Computed values

sodium tetrafluoroferrate (NaFeF<sub>4</sub>) in P2<sub>1</sub>2<sub>1</sub>2 was studied in a study of an altermagnet's splitting in HSE06 (with r2SCAN+U's k-mesh correction), where its HSE06 mean altermagnetic band splitting equals 0.028 eV. Cu<sub>5</sub>ScS<sub>4</sub> in P2/m was studied in r2SCAN, where its calculated electronic band gap equals 0.99 eV. Within r2SCAN, MoMnSi in Cmcm is found to have a magnetic moment of 0.00 Bohr magnetons per atom. Within r2SCAN, ScCuZnP2 in P3m1 is found to have a shear modulus μ of 61 GPa and a Young's modulus E of 152 GPa. Os<sub>2</sub>IrAl<sub>5</sub> in P4/mmm (nonmagnetic calculation) was studied in r2SCAN, where its E<sub>f</sub> equals -0.65 eV atom⁻¹. Within r2SCAN, MnPt<sub>2</sub> in Pnma is found to have an average volume per atom of 14.9 Å³ per atom. Within r2SCAN+rVV10, TlGaF<sub>4</sub> in I4/mcm is found to have a magnetic moment of 0.00 Bohr magnetons per atom. zinc-blende cobalt(II) oxide was studied in a test of r2SCAN+U's magnetic order (no splitting calculated), where its HSE06 mean altermagnetic band splitting equals 0.000 eV. Experimentally, MnCr2O4 (Fd-3m) has a density of 4.97 g/cm³ (spinel). manganese chromite (MnCr<sub>2</sub>O<sub>4</sub>) in Fd-3m was studied in r2SCAN+U, where its density ρ equals 4.91 g/cc and its E<sub>hull</sub> (compound itself excluded from the hull) equals -46 meV/atom. Within r2SCAN, GaAlO<sub>3</sub> in R3c is found to have a shear modulus μ of 132 GPa and a Young's modulus E of 336 GPa. BaAuF<sub>7</sub> in P-1 was studied in r2SCAN, where its average volume per atom equals 14.6 Å³ per atom. Li8SnSi in P4/m was studied in PBEsol, where its shear modulus μ equals 15 GPa and its Young's modulus E equals 39 GPa. YRh(BO3)2 in R-3 was studied in HSE06, where its calculated electronic band gap equals 3.85 eV. Experiment gives BiFeO3 (perovskite) a saturation moment per atom of 0.01 μB (in a saturating field, 5 K, weak ferromagnetism of canted antiferromagnet, epitaxial film, SQUID magnetometry). bismuth ferrite (BiFeO<sub>3</sub>) in P4<sub>1</sub> was studied in r2SCAN+U, where its magnetic moment equals 0.00 Bohr magnetons per atom. Within HSE06, Ac<sub>2</sub>ZrS<sub>5</sub> in Pbam is found to have a calculated min. direct gap of 1.05 eV. Within r2SCANh, rhombohedral Ba<sub>2</sub>BiSbO<sub>6</sub> is found to have a calculated min. direct gap of 4.07 eV, a calculated band gap with SOC of 2.70 eV, a density ρ of 7.47 g/cc and an E<sub>hull</sub> (compound itself excluded from the hull) of -38 meV/atom. Within r2SCAN, CaIr<sub>4</sub>Zn<sub>2</sub>Ge<sub>2</sub> in I4/mmm is found to have a shear modulus μ of 81 GPa and a Young's modulus E of 208 GPa. Within HSE06 with spin-orbit coupling, SrBiO<sub>2</sub>I in Cmcm is found to have a calculated electronic band gap of 3.70 eV. Ba<sub>3</sub>Pd<sub>2</sub>O<sub>5</sub> in Immm was studied in HSE06, where its calculated electronic band gap equals 1.16 eV. LuZrSb in I4/mmm was studied in r2SCAN, where its largest atomic magnetic moment equals 0.03 μB, its spontaneous magnetization equals 0.02 T, its absolute spin polarisation at the Fermi level equals 10 % and its energy advantage of parallel spin alignment over the best alternative arrangement equals 0.0 meV per magnetic atom. TlSc(SeO<sub>4</sub>)<sub>2</sub> in P-3m1 was studied in r2SCAN, where its magnetic moment equals 0.00 Bohr magnetons per atom. Within PBE, Ta<sub>2</sub>VC<sub>2</sub> in R-3m is found to have a density ρ of 12.09 g/cc, an E<sub>hull</sub> (compound itself excluded from the hull) of 67 meV/atom, an atomisation energy per atom of 8.01 eV atom⁻¹ and a density of states at the Fermi level of 0.34 per eV per atom. RbPdCrF<sub>6</sub> in F-43m was studied in r2SCAN+U fit to orders, where its spin-wave bandwidth (total-energy mapping method) equals 112 meV, its θ<sub>CW</sub> (fit to energies of magnetic configurations) equals 206 K and its spin-wave stiffness D from energy mapping equals 90 meV Å². Al<sub>2</sub>Si<sub>3</sub>O<sub>8</sub>F<sub>2</sub> in P1 (start: r²SCAN) was studied in GW (G₀W₀@r2SCAN), where its calculated electronic band gap equals 9.58 eV.